Simulation summary

PET-OMat-S (machine-learned potential) gives Ga2PAs (space group Pmn2_1) (ε_biax = +2% in the (001) plane, all other strains zero) a strain-induced change in total energy of 8.057 meV/atom and a mean biaxial stress (tension positive) of 2.777 GPa.

EAM (force field) predicts that CuCoPtNi (space group Pmmm) (-0.75% equibiaxial strain in (100)) has a strain-induced change in total energy of 0.682 meV/atom and a mean biaxial stress (tension positive) of -1.271 GPa.

MACE-MPA-0 (machine-learned potential) gives Ge3Si3N8 (space group Pm) (-1% strain applied along the [001] axis) a strain-induced change in total energy of 0.899 meV/atom and an axial stress under uniaxial loading (tensile positive) of -2.476 GPa.

PET-OMat-S (machine-learned potential) gives TiW2Ta2 (space group Cm) (-3.6% uniaxial strain along [001], other dimensions held) a strain-induced change in total energy of 20.06 meV/atom and an axial stress under uniaxial loading (tensile positive) of -11.03 GPa.

EAM (force field) predicts that B2 MgAg (space group Pm-3m) (+1.5% strain applied along the [110] axis) has a strain-induced change in total energy of -0.160 meV/atom and an axial stress under uniaxial loading (tensile positive) of -0.087 GPa.

optB86b-vdW gives Sn3SiC4 (space group P-43m) (+2.4% biaxial strain in the (001) plane) a strain-induced change in total energy of 12.21 meV/atom and a mean biaxial stress (tension positive) of 5.425 GPa.

PBEsol predicts that BAlP2 (space group P-4m2) (+3% shear, axes [110] and [001]) has a strain-induced change in total energy of 3.837 meV/atom and a shear stress of 2.608 GPa.

PBEsol gives an isolated sheet of Mg2SnBr6 (ε_biax = -0.8% in plane) a strain-induced change in total energy of 0.834 meV/atom and a mean in-plane 2D stress (positive = tensile) of -0.298 N/m.

PET-OMAD-S (machine-learned potential) gives MgS2 (space group R-3m) (+4.5% shear, axes [0001] and [1-100]) a strain-induced change in total energy of 3.290 meV/atom and a shear stress of 1.171 GPa.

PET-OMAD-S (machine-learned potential) gives Na2PtH4 (space group I4/mmm) (+3% biaxial strain in the (100) plane, other dimensions held) a strain-induced change in total energy of 3.965 meV/atom and a mean biaxial stress (tension positive) of 1.529 GPa.

MACE-MPA-0+D3(BJ) (machine-learned potential) predicts that w-boron nitride (space group P6_3mc) (+1.5% strain applied along the [0001] axis) has a strain-induced change in total energy of 3.899 meV/atom and an axial stress under uniaxial loading (tensile positive) of 14.09 GPa.

PBE+D3(BJ) gives HfPtS4 (space group P2/m) (-3.6% equibiaxial strain in (100)) a strain-induced change in total energy of 25.80 meV/atom and a mean biaxial stress (tension positive) of -5.943 GPa.